Calculated properties

- rock-salt YSb (space group Fm-3m), (001) surface, 15.3 Å film: GGA-PBEsol calculated band gap 0.00 eV
- WMo14Al (space group P4/mmm), neutral Mo vacancy (site 1 of 5), 32-atom cell, from the pure elements: r²SCAN formation energy 4.06 eV
- Bi1 Pd2 (space group P$\bar{6}$2m): r2SCAN+SOC (remark: doubtful: it includes the strain energy of another functional's geometry) formation energy -0.13 eV per atom
- ordered In$_{0.8}$Al$_{0.2}$P$_{0.8}$As$_{0.2}$ (space group I$\bar{4}$m2), (100)-oriented surface, film thickness 4.1 Å: HSE03 ionization energy 5.54 eV